First-principles data

Calculations on sodium on the dysprosium site in cubic Dy2O3 (on the 8a site with 6 O neighbours at a mean 2.28 Å) with r2SCAN with HSE06 band edges (remark: a further charge may be stable) yield a most positive thermodynamically stable charge state of 0.00 e and a q_min (lowest stable charge state) of -2 e.